Ni substituting for Sc (site 2 of 2) in Sc2S3 [Fddd] (1 in 16) was studied in HSE06, where its lattice parameter along the a axis equals 7.346 Å, its b equals 10.43 Å, its lattice constant c equals 22.01 Å, its average distance from the impurity site to the 6 nearest atoms equals 2.462 Å and its lattice volume change on a per-atom basis equals -1.140 %.
Ga₂InAg₃Se₆ [C2/m] was studied in SG4, where its mean atomic volume equals 20.2 Å³ per atom.
Within LDA, HfBaAs₂ [P6₃/mmc] is found to have an electronic density of states near the Fermi level (within about 0.2 eV) of 0.200 states/eV per atom.
A (110)-oriented surface of AlIrTcTa [F4̄3m] (6.5 Å film) was studied in HSE06, where its work function equals 4.66 eV.
Within r2SCAN+rVV10, Ga₂PdRu [Fm3̄m] is found to have an electronic density of states near the Fermi level (within about 0.4 eV) of 0.414 states/eV per atom.
Within HSE06, I_{Se} in MnNb₃Se₆ [P6₃22] (1 in 24) is found to have a substitution energy E_sub of 0.80 eV.
Within MACE-MPA-0 (machine-learned potential), MnFe3Te4 [P-43m] (remark: not the ground state) is found to have an isotropic shear modulus μ (Hill approximation) of 14.43 GPa, a Young's modulus E in the Hill approximation of 30.22 GPa, a stiffness matrix element C11 of 25.14 GPa, a stiffness matrix element C12 of 4.11 GPa, a stiffness matrix element C44 of 17.83 GPa and a Γ-point frequency of the computational cell's topmost phonon branch of 208.3 cm^-1.
Zn₅Sc₄Ca [P4/mmm] was studied in HSE06 (remark: doubtful: it includes the strain energy of another functional's geometry), where its E_f equals -0.35 eV per atom.
Neutral v_{Si} in CoSrSi [P4/nmm] (24-atom cell) was studied in r2SCAN, where its average outward relaxation of the first-neighbor shell around the defect equals -0.032 Å and its max. displacement of host atoms equals 0.096 Å.
Within vdW-DF2, Ca4Nb4Sn3Ge [Amm2] (remark: doubtful: it includes the strain energy of another functional's geometry) is found to have a formation energy referenced to the I4/mmm phases of CaNbGe and CaNbSn of 7.457 meV atom⁻¹.
Within r2SCAN+rVV10, the (101) surface of NbCo3Al2 [P4/mmm] (10.6 Å film) is found to have an electronic density of states near the Fermi level (within about 0.2 eV) of 0.596 states/eV per atom.
Within HSE06, a (112̄0)-oriented surface of CuGePS [R3m] (9.3 Å film) is found to have an electron affinity (EA) of 4.66 eV.
Within r2SCAN+D3(BJ), Bi₂Ca₂TeSe₃Br₂ [Cm] (remark: doubtful: it includes the strain energy of another functional's geometry) is found to have an E_f of -1.35 eV per atom.
Within SG4, Sn_{Pb} (site 1 of 4) in Pb₇S₅Se₂ [C2/m] (1 in 21) (remark: doubtful: it includes the strain energy of another functional's geometry) is found to have a substitution energy E_sub of 0.20 eV.
Within HISS, a nanosheet of RuAg₂Br₆ [R3̄] (2 layers) is found to have a calculated bandgap energy of 1.55 eV.
A (100)-oriented surface of Pt₄Rh₄Mo [I4/mmm] (4.1 Å film) was studied in MS-B86bl, where its work function equals 5.10 eV.